Formula  Case  Method  Remark  Infrared intensity (per cell, field normal to the surface) [km/mol]
amorphous SiO$_{2}$ surface with 4.1 OH groups per nm²  band of the O-H stretch of hydrogen-bonded OH bonded to Hf and Si (one mode per cell) at the reacting site before the step O-H* + O-HfBr3* → (O)2HfBr2* + HBr (earlier: HfBr4 binds at O-H and loses Br as HBr), 1.5 nm² cell  r²SCAN+rVV10  not checked against measurements; one small patch, and a learned potential made the glass  91